Simulation summary

At the HSE06 ΔSCF on r2SCAN+rVV10 geometries level, a Cl atom (in Cl2HHfO; bonded to Hf; one of 2 alike) of the adsorbed product of the step O-HfCl3* + H2O → O-HfCl2(OH)* + HCl (earlier: HfCl4 binds at O-H and loses Cl as HCl) on a-HfO2 functionalized with OH at 6.7 groups/nm² (coverage 0.84 per nm²) (remark: its lab check passed, but had no case like this; one small patch, and a learned potential made the glass; the product may have lower forms) shows a core-level Cl 2p3/2 binding energy (from the vacuum level of the adsorbate-free surface, calibrated to one measured line) of 203.35 eV.
According to transition-state theory on optB88-vdW//r2SCAN+rVV10, the reaction [C4H7O2]* + MoCl5 → Cl* + [C4H7O2]MoCl4 at a full inhibitor layer of butanoic acid (bound by nPrCOOH + OH* → C4H7O2* + H2O; 3.4 per nm²), less one molecule per cell, on amorphous SiO2 with 4.1 OH per 100 Å² of surface (1.45 nm² cell, gas at 10 Pa) (remark: not checked against measurements; one patch of a glass that a learned potential made; the slab has a lower form; with estimated vibrations) has a log10 of the rate constant of the reaction from the adsorbed state in s⁻¹ (400 °C) of -0.7.
At the scalar-relativistic r2SCAN level, an isolated Ca⁰–Xe⁰ atom pair (lowest electronic state found, positive if the Xe end is positive) shows a dipole moment (2 Å apart) of 1.32 D, a dipole moment (2.2 Å apart) of 2.56 D, a dipole moment (2.4 Å apart) of 3.44 D, a dipole moment (2.6 Å apart) of 3.90 D, a dipole moment (2.8 Å apart) of 3.98 D and a dipole moment (3 Å apart) of 3.75 D.
According to binary-encounter-Bethe (BEB) theory on Hartree-Fock orbitals with an ωB97M-V threshold, gaseous TiCl(NH2) (name: amidochlorotitanium) (remark: not checked against measurements; Hartree-Fock's electronic state may differ from DFT's) has a total electron-impact ionization cross section at 50 eV of 9.19 Å², a total electron-impact ionization cross section at 70 eV of 9.65 Å², a total electron-impact ionization cross section at 100 eV of 9.38 Å², a total electron-impact ionization cross section at 200 eV of 7.49 Å², a total electron-impact ionization cross section at 500 eV of 4.43 Å² and a total electron-impact ionization cross section at 1000 eV of 2.70 Å².
At the CCSD(T)//ωB97X-D3(BJ) level, the gas-phase reaction Al(CH3CH(CH3)O)(CH3)2 + B(OH)(OSiH3)2 → Al(OB(OSiH3)2)(CH3)2 + CH3CH(CH3)OH (second reactant: a molecular model of boron's hydroxyl; surface modeled: silica) (remark: not checked against measurements; the pair has a much lower bound form, so the molecule may stay on the site instead; the new group bends back onto the metal, which a surface may not allow) shows a reaction enthalpy at 298 K of -11.2 kJ/mol.
According to r2SCAN+rVV10, the band of the antisymmetric Si-H stretch of SiH2 bonded to two Ge (one mode per cell) at the reacting site after the step SiH2(g) → SiH2* (at neighbouring atoms of two dimers in one row (bare Ge and bare Ge)) on bare Si(001)-2×1 (2.4 nm² cell) (remark: the product may have lower forms) has a mean length of the stretching bonds of 1.490 Å and a Cartesian force constant between the bond's two atoms (along the bond) of 16.4 eV/Å².
According to rev-vdW-DF2, cyclo[CH(SiCl2)CHCHCHCH]* on Si-terminated NiSi2(111) (remark: this method missed its lab check) has a formation energy (against HCl(g), SiH4(g), CH4(g) and H2(g)) of 2.54 eV.
At the harmonic transition-state theory on r2SCAN+rVV10//rev-vdW-DF2 level, the elementary step CH3CH(CH3)O* + N2H4* → CH3CH(CH3)OH* + NH2NH* on N/Ti-terminated TiN(100) (remark: the same calculation in rev-vdW-DF2 missed its lab check on barriers; a lower minimum lies just before the saddle) shows a log10 of the forward rate constant in s⁻¹ (200 °C, per site at unit coverages) of 6.9, a log10 of the forward rate constant in s⁻¹ (300 °C, per site at unit coverages) of 8.2 and a log10 of the forward rate constant in s⁻¹ (400 °C, per site at unit coverages) of 9.1.